r2SCAN molecular dynamics predicts that a struck Te lattice atom in antimony telluride (Sb<sub>2</sub>Te<sub>3</sub>) (tetradymite structure, bonded to 6 Sb, 140-atom cell at 0 K, at r2SCAN+rVV10's lattice, kicked along [-0.35 1 -0.65 0.03], 36° from pointing at a bonded neighbour, on a line that passes 0.9 Å from the Te atom 4.2 Å ahead, one trajectory after a recoil of 10.9 eV) has a recoil atom displacement after 7.97 fs of 0.32 Å, a recoil atom displacement after 10.77 fs of 0.43 Å, a recoil atom displacement after 16.46 fs of 0.66 Å, a recoil atom displacement after 25.39 fs of 0.99 Å, a recoil atom displacement after 35.35 fs of 1.32 Å and a recoil atom displacement after 51.97 fs of 1.74 Å.